Calculated properties

L12 Co₃Pt by MACE-MPA-0 (machine-learned potential) -> longitudinal speed of sound in a polycrystal 5.423 km/s, transverse speed of sound in a polycrystal 3.030 km/s, elastic Debye temperature 435.4 K
Fr₂Rb₂Cu₃AgTe₄ (Cm, #8) by HSE06 -> energy of formation -0.72 eV per atom
LiHF (C2/m) by PBEsol (remark: doubtful) -> lowest optical phonon at the zone centre (negative if imaginary) 176.5 cm⁻¹
RbMg₄Bi₃ (P4/mmm, #123) by WC -> calculated smallest direct gap 0.528 eV
MgIr₃ (Imm2, #44), -0.75% isotropic strain within the (001) plane by WC -> density of states within about 0.2 eV of the Fermi level 0.468 states/eV per atom, mean Fermi velocity 5.568 10⁵ m/s
BeZn₅S₄Te₂ (P3m1, #156) by r²SCAN -> mean electron mass 0.19 electron masses
NiAu₂Si (I-4m2, #119) by HSE06 -> calculated band gap 0.00 eV
CdIn5 (P4/mmm) by r²SCAN -> density 7.449 g/cm³, mean distance to the nearest neighbour 3.255 Å, lattice constant a 3.368 Å, lattice constant c 13.49 Å, mean distance from the Cd site to its 12 nearest neighbours 3.255 Å
CdMgPtSb (F-43m, #216) by LDA -> volume 19.0 Å³ per atom
TaRhPtCu (F-43m, #216) by PET-OMat-S (machine-learned potential) (remark: doubtful: the cell is unstable against strain in DFT) -> elastic constant C11 115.2 GPa, elastic constant C12 269.9 GPa, elastic constant C44 95.10 GPa
Hg₃ZnSeSTe₂ (Amm2, #38) by HSE06 -> energy of formation -0.36 eV per atom
FeNi₄ (Immm, #71), (100) in-plane biaxial strain of +3%, no out-of-plane cell relaxation by PET-OMat-S (machine-learned potential) (remark: without LO-TO splitting) -> top optical phonon 233 cm⁻¹